Simulation summary

r²SCAN gives a Ga atom (bonded to 4 O; 2.69 Å from the defect) at interstitial H (charge -1; as a hydroxyl; nearest metals Zn at 2.5 Å, Ga at 2.7 Å, In at 2.9 Å, Ga at 3.3 Å and Ga at 3.6 Å) in low-density amorphous InGaZnO4 (5.24 g/cm³) (remark: not checked against measurements; a learned potential made the glass; metals trap two of the electrons, and in HSE06 such forms are almost never as stable as charge +1; includes a lasting rearrangement of the glass; without the cell's charged background, about 0.2 eV higher per unit of positive charge; with the core hole its sign may differ) an initial-state Ga 1s binding-energy shift (relative to its element's mean in the defect-free film) of -0.01 eV and an initial-state Ga 1s binding-energy shift (relative to the same atom without the defect) of -0.04 eV. r²SCAN predicts that a Ga atom (bonded to 4 O; 3.34 Å from the defect) at an O vacancy (charge 0; the missing O was bonded to 1 In and 2 Ga; nearest metals In at 1.7 Å, Ga at 1.8 Å, Ga at 2.5 Å, Ga at 3.3 Å and In at 3.4 Å) in amorphous In-Ga-O with In:Ga = 2:1 (remark: not checked against measurements; a learned potential made the glass; includes a lasting rearrangement of the glass; with the core hole its sign may differ) has an initial-state Ga 1s binding-energy shift (relative to its element's mean in the defect-free film) of -0.26 eV and an initial-state Ga 1s binding-energy shift (relative to the same atom without the defect) of 0.07 eV. r²SCAN predicts that a Ga atom (with a share of the trapped electrons; neighbours O at 1.88, 1.96, 1.97 and 2.18 Å; nearest metal Ga at 2.41 Å; 3.43 Å from the defect) at interstitial H (charge -1; as a hydroxyl; nearest metals Ga at 2.2 Å, Ga at 2.7 Å, Ga at 3.0 Å, Ga at 3.2 Å and Ga at 3.3 Å) in amorphous Ga2O3 (remark: not checked against measurements; a learned potential made the glass; metals trap two of the electrons, and in HSE06 such forms are almost never as stable as charge +1; includes a lasting rearrangement of the glass; without the cell's charged background, about 0.2 eV higher per unit of positive charge; with the core hole its sign may differ) has an initial-state Ga 1s binding-energy shift (relative to its element's mean in the defect-free film) of -0.45 eV and an initial-state Ga 1s binding-energy shift (relative to the same atom without the defect) of -0.26 eV. r²SCAN predicts that a Ga atom (neighbours O at 1.85, 1.86, 1.88 and 1.90 Å; nearest metal Ga at 2.77 Å; 3.15 Å from the defect) at an O vacancy (charge +2; the missing O was bonded to 3 Ga; nearest metals Ga at 2.1 Å, Ga at 2.6 Å, Ga at 2.7 Å, Ga at 3.1 Å and Ga at 3.4 Å) in amorphous In-Ga oxide (In:Ga = 1:5) (remark: not checked against measurements; a learned potential made the glass; includes a lasting rearrangement of the glass; without the cell's charged background, about 0.2 eV higher per unit of positive charge; with the core hole its sign may differ) has an initial-state Ga 1s binding-energy shift (relative to its element's mean in the defect-free film) of 0.56 eV and an initial-state Ga 1s binding-energy shift (relative to the same atom without the defect) of 0.29 eV. r²SCAN predicts that a Ga atom (bonded to 5 O; 2.55 Å from the defect) at interstitial H (charge +1; as a hydroxyl; nearest metals Ga at 2.3 Å, Ga at 2.5 Å, Ga at 2.5 Å, In at 2.6 Å and Zn at 3.0 Å) in amorphous InGaZnO_x (In/Ga/Zn molar ratio 2/2/1) (remark: not checked against measurements; a learned potential made the glass; without the cell's charged background, about 0.2 eV higher per unit of positive charge; with the core hole its sign may differ) has an initial-state Ga 1s binding-energy shift (relative to its element's mean in the defect-free film) of 0.11 eV and an initial-state Ga 1s binding-energy shift (relative to the same atom without the defect) of 0.45 eV. r²SCAN predicts that a Ga atom (bonded to 4 O; 3.74 Å from the defect) at an O vacancy (charge 0; the missing O was bonded to 3 Ga; nearest metals Ga at 1.5 Å, Ga at 1.6 Å, Ga at 2.2 Å, Ga at 3.4 Å and Ga at 3.7 Å) in amorphous Ga-Zn-O with Ga:Zn = 5:1 (remark: not checked against measurements; a learned potential made the glass; with the core hole its sign may differ) has an initial-state Ga 1s binding-energy shift (relative to its element's mean in the defect-free film) of 0.09 eV and an initial-state Ga 1s binding-energy shift (relative to the same atom without the defect) of -0.07 eV. r²SCAN predicts that a Ga atom (bonded to 3 O and 1 H; to 4 O without the defect; 1.42 Å from the defect) at an O vacancy holding one H (charge -1; as H on metal; the missing O was bonded to 1 In, 1 Ga and 1 Zn; nearest metals Ga at 1.4 Å, In at 1.8 Å, Zn at 2.2 Å, In at 3.2 Å and Zn at 3.3 Å) in amorphous InGaZnO_x (In/Ga/Zn molar ratio 4/2/3) (remark: not checked against measurements; a learned potential made the glass; it may ionize in a larger cell; metals trap two of the electrons, and in HSE06 such forms are almost never as stable as charge +1; without the cell's charged background, about 0.2 eV higher per unit of positive charge; with the core hole its sign may differ) has an initial-state Ga 1s binding-energy shift (relative to its element's mean in the defect-free film) of 0.23 eV and an initial-state Ga 1s binding-energy shift (relative to the same atom without the defect) of 0.16 eV. r²SCAN predicts that a Ga atom (with a share of the trapped electrons; neighbours O at 1.88, 1.89 and 1.90 Å; nearest metal Ga at 2.48 Å; 1.66 Å from the defect) at an O vacancy holding one H (charge -1; as H on metal; the missing O was bonded to 1 In and 2 Ga; nearest metals Ga at 1.5 Å, Ga at 1.7 Å, In at 2.7 Å, Zn at 3.1 Å and In at 3.5 Å) in amorphous InGaZnO_x (In/Ga/Zn molar ratio 1/3/2) (remark: not checked against measurements; a learned potential made the glass; metals trap two of the electrons, and in HSE06 such forms are almost never as stable as charge +1; without the cell's charged background, about 0.2 eV higher per unit of positive charge; with the core hole its sign may differ) has an initial-state Ga 1s binding-energy shift (relative to its element's mean in the defect-free film) of 0.10 eV and an initial-state Ga 1s binding-energy shift (relative to the same atom without the defect) of -0.20 eV. r²SCAN predicts that a Ga atom (with a share of the trapped electrons; neighbours O at 1.89, 1.97 and 1.99 Å; nearest metal Zn at 2.37 Å; 2.51 Å from the defect) at interstitial H (charge -1; as a hydroxyl; nearest metals Ga at 2.4 Å, Ga at 2.4 Å, Ga at 2.4 Å, Ga at 2.5 Å and Ga at 2.8 Å) in amorphous InGaZnO_x (In/Ga/Zn molar ratio 1/4/1) (remark: not checked against measurements; a learned potential made the glass; it may ionize in a larger cell; metals trap two of the electrons, and in HSE06 such forms are almost never as stable as charge +1; without the cell's charged background, about 0.2 eV higher per unit of positive charge; with the core hole its sign may differ) has an initial-state Ga 1s binding-energy shift (relative to its element's mean in the defect-free film) of -0.31 eV and an initial-state Ga 1s binding-energy shift (relative to the same atom without the defect) of -0.55 eV. r²SCAN gives a Ga atom (bonded to 4 O; to 5 O without the defect; 3.58 Å from the defect) at interstitial H (charge -1; as a hydroxyl; nearest metals Zn at 2.4 Å, Zn at 2.5 Å, Ga at 2.8 Å, Ga at 2.9 Å and Zn at 2.9 Å) in amorphous InGaZnO_x (In/Ga/Zn molar ratio 1/3/6) (remark: not checked against measurements; a learned potential made the glass; it may ionize in a larger cell; metals trap two of the electrons, and in HSE06 such forms are almost never as stable as charge +1; without the cell's charged background, about 0.2 eV higher per unit of positive charge; with the core hole its sign may differ) an initial-state Ga 1s binding-energy shift (relative to its element's mean in the defect-free film) of -0.13 eV and an initial-state Ga 1s binding-energy shift (relative to the same atom without the defect) of -0.09 eV. r²SCAN gives a Ga atom (bonded to 5 O; 3.72 Å from the defect) at interstitial H (charge -1; as a hydroxyl; nearest metals Ga at 2.4 Å, In at 2.5 Å, Ga at 3.0 Å, In at 3.3 Å and Ga at 3.3 Å) in amorphous In-Ga-Zn oxide (In:Ga:Zn = 1:2:1) (remark: not checked against measurements; a learned potential made the glass; metals trap two of the electrons, and in HSE06 such forms are almost never as stable as charge +1; includes a lasting rearrangement of the glass; without the cell's charged background, about 0.2 eV higher per unit of positive charge; with the core hole its sign may differ) an initial-state Ga 1s binding-energy shift (relative to its element's mean in the defect-free film) of -0.28 eV and an initial-state Ga 1s binding-energy shift (relative to the same atom without the defect) of -0.03 eV. r²SCAN gives a Ga atom (bonded to 5 O; 3.70 Å from the defect) at interstitial H (charge -1; as a hydroxyl; nearest metals Zn at 2.4 Å, Zn at 2.5 Å, Zn at 2.6 Å, Zn at 2.8 Å and Ga at 2.8 Å) in amorphous Ga-Zn-O with Ga:Zn = 2:1 (remark: not checked against measurements; a learned potential made the glass; metals trap two of the electrons, and in HSE06 such forms are almost never as stable as charge +1; includes a lasting rearrangement of the glass; without the cell's charged background, about 0.2 eV higher per unit of positive charge; with the core hole its sign may differ) an initial-state Ga 1s binding-energy shift (relative to its element's mean in the defect-free film) of -0.80 eV and an initial-state Ga 1s binding-energy shift (relative to the same atom without the defect) of -0.14 eV.